Simulation summary

compound & symmetry & method & misfit strain for the best symmetry-preserving match to GaN(0001) [%] & minimum coincidence cell area A$_{min}$ on GaN(0001) for misfit up to 2% [Å²] & misfit strain for the best simple symmetry-preserving match to GaN(0001) [%] & in-plane strain for the best simple epitaxial match to (0001)-oriented GaN [%] \\
\hline
ZnCr$_{4}$AsS$_{4}$ & P3m1 & r2SCAN meta-GGA & 1.8 & 35 & 11.9 & 11.9 \\
Si$_{2}$H$_{2}$Se$_{3}$ & P6$_{1}$ & r2SCAN meta-GGA & 1.6 & 35 & 1.6 & 1.6 \\
KTaO$_{3}$ & R-3 & r2SCAN meta-GGA & 1.4 & 26 & 1.4 & 1.4 \\